DFT results

A recoiling Mo atom in MoS2 (2H polytype, bonded to 6 S, 150-atom cell at 0 K, at r2SCAN+rVV10's lattice, kicked about 3° off [0001], 48° from pointing at a bonded neighbour, on a line that passes 0.2 Å from the S atom 4.7 Å ahead) was studied in r2SCAN molecular dynamics (remark: not checked against measurements; from the kinematics of one head-on collision with a free atom), where its kinematic threshold energy Eth of incident H ions for any lasting lattice damage equals 364 eV, its kinematic threshold energy Eth of incident He ions for any lasting lattice damage equals 97.6 eV, its kinematic threshold energy Eth of incident B ions for any lasting lattice damage equals 41.2 eV, its kinematic threshold energy Eth of incident F ions for any lasting lattice damage equals 27.2 eV, its kinematic threshold energy Eth of incident Ar ions for any lasting lattice damage equals 18.1 eV and its kinematic threshold energy Eth of incident As ions for any lasting lattice damage equals 15.2 eV.